Computed values

Compound	System	Theory	Remark	Initial-state ΔBE(Zn 1s) vs. the Zn mean in the defect-free film [eV]	Initial-state Zn 1s core-level shift (CLS) from the same atom's binding energy in the pristine structure [eV]
reduced-density amorphous InGaZnO₄ (ρ = 5.24 g cm⁻³)	Zn atom (neighbours O at 1.90, 1.98 and 2.06 Å; H at 1.62 Å; nearest metal Zn at 2.77 Å; 1.62 Å from the defect) at an O vacancy holding two H (charge 0; as two H on metals; the missing O was bonded to 2 In and 2 Zn; nearest metals In at 1.9 Å, In at 2.2 Å, Zn at 2.3 Å, Zn at 2.3 Å and Ga at 3.4 Å)	r2SCAN	not checked against measurements; a learned potential made the glass; with the core hole its sign may differ	0.33	0.40
In-Ga-Zn oxide (amorphous, 1:3:6 metal atomic ratio)	Zn atom (bonded to 4 O; 3.58 Å from the defect) at interstitial H (charge -1; as H on metal; nearest metals Zn at 1.6 Å, Ga at 2.4 Å, Zn at 2.8 Å, Zn at 2.9 Å and Zn at 3.0 Å)	r2SCAN	not checked against measurements; a learned potential made the glass; usually not the lowest form at this charge; without the cell's charged background, about 0.2 eV higher per unit of positive charge; with the core hole its sign may differ	0.14	-0.22
a-InZnO (In:Zn = 1:1)	Zn atom (bonded to 3 O; to 4 O without the defect; 2.72 Å from the defect) at interstitial H (charge -1; as a hydroxyl; nearest metals In at 2.6 Å, In at 2.6 Å, Zn at 2.7 Å, In at 2.7 Å and Zn at 2.7 Å)	r2SCAN	not checked against measurements; a learned potential made the glass; the structure isn't a minimum in HSE06; it may ionize in a larger cell; metals trap two of the electrons, and in HSE06 such forms are almost never as stable as charge +1; includes a lasting rearrangement of the glass; without the cell's charged background, about 0.2 eV higher per unit of positive charge; with the core hole its sign may differ	0.74	0.20
a-InZnO (In:Zn = 1:2)	Zn atom (bonded to 4 O; 1.99 Å from the defect) at an O vacancy (charge +2; the missing O was bonded to 1 In and 3 Zn; nearest metals Zn at 2.0 Å, Zn at 2.2 Å, In at 2.4 Å, Zn at 2.7 Å and Zn at 3.3 Å)	r2SCAN	not checked against measurements; a learned potential made the glass; includes a lasting rearrangement of the glass; without the cell's charged background, about 0.2 eV higher per unit of positive charge; with the core hole its sign may differ	0.59	0.46
amorphous Ga-Zn oxide (Ga:Zn = 1:5)	Zn atom (bonded to 3 O; to 4 O without the defect; 2.75 Å from the defect) at an O vacancy (charge +2; the missing O was bonded to 4 Zn; nearest metals Zn at 2.3 Å, Zn at 2.7 Å, Zn at 2.8 Å, Zn at 3.4 Å and Zn at 3.7 Å)	r2SCAN	not checked against measurements; a learned potential made the glass; without the cell's charged background, about 0.2 eV higher per unit of positive charge; with the core hole its sign may differ	0.85	0.62
amorphous In-Ga-Zn oxide (In:Ga:Zn = 1:3:2)	Zn atom (bonded to 3 O; to 4 O without the defect; 3.48 Å from the defect) at interstitial H (charge -1; as a hydroxyl; nearest metals Ga at 2.4 Å, Ga at 2.5 Å, Ga at 2.5 Å, Ga at 2.7 Å and In at 3.3 Å)	r2SCAN	not checked against measurements; a learned potential made the glass; it may ionize in a larger cell; metals trap two of the electrons, and in HSE06 such forms are almost never as stable as charge +1; without the cell's charged background, about 0.2 eV higher per unit of positive charge; with the core hole its sign may differ	0.87	0.71
In-Ga-Zn oxide (amorphous, 1:1:2 metal atomic ratio)	Zn atom (bonded to 4 O; 3.29 Å from the defect) at an O vacancy (charge 0; the missing O was bonded to 2 In and 2 Zn; nearest metals Zn at 1.7 Å, In at 2.2 Å, In at 2.6 Å, Zn at 3.0 Å and Ga at 3.1 Å)	r2SCAN	not checked against measurements; a learned potential made the glass; with the core hole its sign may differ	0.17	-0.06
a-InZnO (In:Zn = 1:3)	Zn atom (bonded to 4 O; 3.42 Å from the defect) at interstitial H (charge -1; as a hydroxyl; nearest metals Zn at 2.3 Å, Zn at 2.4 Å, Zn at 2.5 Å, Zn at 2.7 Å and Zn at 2.9 Å)	r2SCAN	not checked against measurements; a learned potential made the glass; it may ionize in a larger cell; metals trap two of the electrons, and in HSE06 such forms are almost never as stable as charge +1; includes a lasting rearrangement of the glass; without the cell's charged background, about 0.2 eV higher per unit of positive charge; with the core hole its sign may differ	-0.14	0.06
In-Ga-Zn oxide (amorphous, 1:1:4 metal atomic ratio)	Zn atom (bonded to 4 O; to 5 O without the defect; 3.92 Å from the defect) at interstitial H (charge +1; as a hydroxyl; nearest metals Zn at 2.5 Å, Zn at 2.5 Å, In at 2.6 Å, Zn at 2.7 Å and In at 2.7 Å)	r2SCAN	not checked against measurements; a learned potential made the glass; includes a lasting rearrangement of the glass; without the cell's charged background, about 0.2 eV higher per unit of positive charge; with the core hole its sign may differ	0.11	0.08
In-Ga-Zn oxide (amorphous, 2:1:2 metal atomic ratio)	Zn atom (bonded to 4 O and 1 H; to 4 O without the defect; 1.69 Å from the defect) at an O vacancy holding two H (charge 0; as two H on metals; the missing O was bonded to 2 In, 1 Ga and 1 Zn; nearest metals Zn at 1.9 Å, In at 2.2 Å, Ga at 2.3 Å, In at 2.6 Å and Zn at 3.1 Å)	r2SCAN	not checked against measurements; a learned potential made the glass; includes a lasting rearrangement of the glass; with the core hole its sign may differ	0.46	0.56
amorphous In-Ga-Zn oxide (In:Ga:Zn = 3:1:1)	Zn atom (bonded to 4 O; 2.77 Å from the defect) at an O vacancy holding one H (charge -1; as H on metal; the missing O was bonded to 2 In and 2 Zn; nearest metals Ga at 1.6 Å, In at 1.6 Å, Zn at 2.1 Å, Ga at 3.2 Å and Zn at 3.4 Å)	r2SCAN	not checked against measurements; a learned potential made the glass; it may ionize in a larger cell; metals trap two of the electrons, and in HSE06 such forms are almost never as stable as charge +1; without the cell's charged background, about 0.2 eV higher per unit of positive charge; with the core hole its sign may differ	-0.30	-0.22
In-Ga-Zn oxide (amorphous, 2:1:3 metal atomic ratio)	Zn atom (bonded to 4 O; 2.10 Å from the defect) at an O vacancy (charge +2; the missing O was bonded to 1 In, 1 Ga and 2 Zn; nearest metals Zn at 2.1 Å, Zn at 2.1 Å, In at 2.4 Å, Ga at 2.6 Å and In at 3.0 Å)	r2SCAN	not checked against measurements; a learned potential made the glass; without the cell's charged background, about 0.2 eV higher per unit of positive charge; with the core hole its sign may differ	0.28	0.34
In-Ga-Zn oxide (amorphous, 3:1:2 metal atomic ratio)	Zn atom (bonded to 4 O and 1 H; to 4 O without the defect; 1.84 Å from the defect) at an O vacancy holding two H (charge 0; as two H on metals; the missing O was bonded to 2 In, 1 Ga and 1 Zn; nearest metals In at 2.1 Å, In at 2.1 Å, Ga at 2.3 Å, Zn at 2.8 Å and Ga at 3.3 Å)	r2SCAN	not checked against measurements; a learned potential made the glass; includes a lasting rearrangement of the glass; with the core hole its sign may differ	0.07	0.01